formula, symmetry, case, theory, remark, result
Ca2ScIn3O8, "Cm, No. 8", -, r2SCANh, -, computed band gap 3.9 eV
GeH3BCl5NSi, "P21/m, No. 11", at p = 1 GPa, HSE06+D3(BJ), -, computed smallest direct gap 6.340 eV; hole mass (harmonic mean over directions) 2.174 m_e
Bi2O2Te, "I4/mmm, No. 139", -, rMS-RPBEl, -, density of states within about 0.2 eV of the Fermi level 0.059 states/eV per atom
La2RhIn4Si2, "I4/mmm, No. 139", -, hybrid DFT (HSE06), -, formation energy -0.6 eV per atom
MnFe, "Cmmm, No. 65", +2.4% isotropic strain within the (010) plane, DFT (r2SCAN), doubtful: it relaxed to a cell whose proportions differ from the given one's by over 8%, computed band gap 0.0 eV
Ca2PdAu3Ga2, "P3m1, No. 156", -, HSEsol+SOC, -, density of states within about 0.2 eV of the Fermi level 0.404 states/eV per atom
Fe6InSb, "P4/mmm, No. 123", "under biaxial strain of +3.6% in the (001) plane, other dimensions fixed", hybrid DFT (HSE06), -, magnetic moment 2.2 μB per atom
BaTa4C6, "P4/mmm, No. 123", "+2% uniaxial deformation along [110], cell otherwise fixed", SG4, -, computed band gap 0.0 eV
CdLa2MnO6, "R-3, No. 148", -, hybrid DFT (HSE06), -, volume 13 Å³ per atom
MgPb5Se2Te4, "P3m1, No. 156", -, DFT (r2SCAN), doubtful, electron effective mass 0.73 electron masses
ordered SnS0.375Se0.5Te0.125, "P4/mmm, No. 123", -, DFT (LDA), -, volume 26 Å³ per atom
TaCu5, "Cmmm, No. 65", -, DFT-PBEsol, -, elastic Debye temperature 308.5 K
PtPdHgIn, "Pmmm, No. 47", at p = 16 GPa, DFT (r2SCAN), doubtful, mean Fermi velocity 7.366 10⁵ m/s
Sc8AsP3Se4, "R-3m, No. 166", -, PET-OMAD-S (machine-learned potential), -, volume 19 Å³ per atom
C4H10N2O4, Pccn, +2% biaxial strain in the (010) plane, rVV10, -, electron effective mass 3.22 electron masses
InGa5AsP5, "P3m1, No. 156", -, DFT (LDA), -, electron effective mass 0.11 electron masses